Formula; Symmetry; Case; Functional; Density of states within about 0.2 eV of the Fermi energy [states/eV per atom]
(100) BaZn₂InSn surface; P4/nmm; t_film = 4.6 Å; vdW-DF-C09; 0.587
YPt₂Sn; -; slab model of the (10-10) surface, ca. 12 Å thick, outermost platinum exchanged for nickel; HSE06 hybrid DFT; 0.305